Computed values

With PBEsol, we obtain for the band of the Si-Cl stretch of Cl bonded to Si (mixed with the motion of the slab's own bonds; one mode per cell) at the reacting site before the step Cl* + H* → HCl(g) (at two bonded surface atoms (Si-Cl and Ge-H)) on Si(110) covered with hydrogen except at the reacting site (1.3 nm² cell) (remark: not checked against measurements) an IR band intensity per simulation cell (electric field along the surface normal) of 13 km/mol.

Calculations on the band of the rock of CH3 bonded to Si (mixed with the antisymmetric Si-C stretch of CH3 bonded to Si; the 2nd highest in wavenumber of 3 such; 2 modes per cell) at the reacting site after the step O-H* + SiMe3Cl → O-SiMe3* + HCl on amorphous SiO2 with 4.1 OH per nm² (1.5 nm² cell) with PBEsol (remark: not checked against measurements; one small patch, and a learned potential made the glass; the product may have lower forms; rough, from few k-points) yield a per-cell infrared absorption intensity summed over x and y in the surface plane of 51 km/mol.